First-principles data

| crystal | symmetry | method | mean electron mass [m_e] |
|---|---|---|---|
| monoclinic CuMgF<sub>5</sub> | C2/c, #15 | r²SCAN | 6.80 |
| NaCaRhCl6 | P-31c | r2SCAN+rVV10 | 8.20 |
| wolframite-type MnReO4 | P2/c | r2SCAN+U | 3.10 |
| tetragonal CdGa<sub>2</sub>SnAs<sub>4</sub> | I-42m, #121 | r2SCAN+rVV10 | 0.03 |
| monoclinic C<sub>14</sub>H<sub>8</sub>N<sub>6</sub>Ni<sub>2</sub> | C2/c, #15 | r2SCAN+rVV10 | 2.80 |
| triclinic C<sub>9</sub>H<sub>18</sub>Cl<sub>2</sub>N<sub>6</sub>OS | P-1, #2 | r2SCAN+rVV10 | 3.80 |
| trigonal BaCu<sub>2</sub>GeS<sub>4</sub> | P3<sub>1</sub>21, #152 | r²SCAN | 0.31 |
| trigonal BaNpTcO<sub>6</sub> | P312, #149 | r²SCAN | 13.00 |
| trigonal RbMnPuBr<sub>6</sub> | P-31c, #163 | r2SCAN+U+rVV10 | 35.00 |
| monoclinic C<sub>20</sub>H<sub>8</sub>N<sub>2</sub>S<sub>4</sub> | P2<sub>1</sub>, #4 | r2SCAN+rVV10 | 5.30 |
| orthorhombic SrAu<sub>2</sub>(SO<sub>4</sub>)<sub>4</sub> | Fddd, #70 | r²SCAN | 9.50 |
| rhombohedral Na<sub>4</sub>ZnAs<sub>2</sub> | R-3m, #166 | r2SCAN+rVV10 | 0.20 |
| monoclinic CsAcGeO<sub>4</sub> | P2<sub>1</sub>/m, #11 | r²SCAN | 0.42 |
| luzonite-type InGa<sub>3</sub>As<sub>4</sub> | - | r2SCAN+rVV10 | 0.05 |
| monoclinic C<sub>10</sub>H<sub>10</sub>Cl<sub>2</sub>CoN<sub>2</sub>O<sub>2</sub> | C2/c, #15 | r2SCAN+rVV10 | 10.00 |
| triclinic C<sub>6</sub>H<sub>11</sub>NO<sub>2</sub> | P-1, #2 | r2SCAN+rVV10 | 2.80 |
| orthorhombic AgNO<sub>3</sub> | Pbca, #61 | r²SCAN | 1.60 |
| Ba2LaZnSe5 | Cmc21 | r2SCAN+rVV10 | 8.30 |
| monoclinic NiSeO<sub>4</sub> | C2/c, #15 | r2SCAN+U | 6.20 |
| orthorhombic KNa<sub>2</sub>NpO<sub>4</sub> | Fmmm, #69 | r²SCAN | 28.00 |
| orthorhombic In<sub>3</sub>O<sub>2</sub>F<sub>5</sub> | Pnma, #62 | r²SCAN | 0.30 |
| triclinic BaFe(SeO<sub>4</sub>)<sub>2</sub> | P-1, #2 | r2SCAN+U | 0.54 |
| triclinic CsNa<sub>3</sub>TiO<sub>4</sub> | P-1, #2 | r²SCAN | 0.66 |
| monoclinic TbDyI<sub>6</sub> | C2, #5 | r2SCAN+rVV10 | 0.79 |
| monoclinic RbSH | P2<sub>1</sub>/m, #11 | r2SCAN+rVV10 | 0.41 |
| K3LuAs2 | Ibam | r2SCAN+rVV10 | 0.35 |
| tetragonal SrYb<sub>2</sub>SbBr<sub>3</sub> | P4/mmm, #123 | r2SCAN+rVV10 | 0.33 |
| C18H8N2 | P21/c | r2SCAN+rVV10 | 5.20 |
| C16H17BrClNO2 | P-1 | r2SCAN+rVV10 | 3.90 |
| orthorhombic KY(BH<sub>4</sub>)<sub>4</sub> | Cmcm, #63 | r²SCAN | 1.60 |
| 9R-BaMnO<sub>3</sub> | R-3m, #166 | r2SCAN+U | 8.40 |
| Na3AlBi2 | Ibam | r2SCAN+rVV10 | 0.53 |